DFT-HSE06 run on cubic Rb3BiCl6 (Fm-3m) finished: calculated least direct gap = 4.93 eV
DFT-r2SCAN run on orthorhombic MgIr5Al2B2 (Cmmm) finished: density = 13.41 g/cm³, energy above competing phases = 86 meV/atom, cohesive energy = 6.30 eV/atom, states at Fermi level = 0.18 per eV per atom